Computed values

* C10H12N4O5Se (space group P1): HSE06+D3 (remark: doubtful: two programs disagree under rVV10) me* 4.63 m_e
* Hg5Sn3 (space group P4/mmm): DFT-r2SCAN density ρ 11.10 g cm⁻³, average nearest-neighbour interatomic distance 3.229 Å, unit-cell edge length a 3.373 Å, length of lattice vector c 17.86 Å, Hg-site bond length averaged over the 12 nearest neighbours 3.294 Å
* NpBr4 (space group I4_1/amd): PBEsol+U net spin moment 0.60 Bohr magnetons per atom
* Ag2Rb5KBr4 (space group C2/m), -2.25% uniaxial strain along [100], other dimensions held: DFT-PBEsol me* 0.67 m_e
* Pb3Ge7 (space group I-4m2): PET-OMat-S (machine-learned potential) volume per atom 28.9 Å3/atom
* AlAgMgSe3 (space group Cm), Cm order with 57% unlike pairs: r2SCAN+rVV10 calculated band gap Eg 0.74 eV
* Na8AgAuBr6 (space group Immm): DFT-PBEsol me* 0.29 m_e
* BiOsCa2O6 (space group R-3): PBEsol+SOC maximum spin magnetic moment on a single atom 1.551 Bohr magnetons, largest orbital moment magnitude on any atom 0.110 Bohr magnetons